crystal & system & theory & remark & result \\
\hline
Ru(0001)-(2×2)-O (hcp hollow, 1/4 ML) & band of the C-H stretch of CH bonded to two C and Ru (10 modes per cell) at the reacting site after the step RuCp2 → Ru(C5H5)* + C5H5*, 1.0 nm² cell & r2SCAN+rVV10 & such values missed their lab check in r2SCAN+rVV10; the product may have lower forms & intensity-weighted band centre (harmonic) 3226 cm-1; Morse-corrected vibrational frequency 3100 cm-1; harmonic wavenumber after deuteration (H → D) 2393 cm-1 \\
Si$_{0.5}$Ge$_{0.5}$(100) bearing OH at the Si end and H at the Ge end of each dimer, zigzagging along the dimer row & band of the skeletal bend at Mo bonded to Cl and three O (one mode per cell) at the reacting site after the step O-H* + MoO2Cl2 → O-MoO2Cl* + HCl, 1.2 nm² cell & r2SCAN+rVV10 & one random arrangement of the alloy; the product may have lower forms & band position (harmonic approximation) 335 cm-1; harmonic wavenumber after deuteration (H → D) 342 cm-1 \\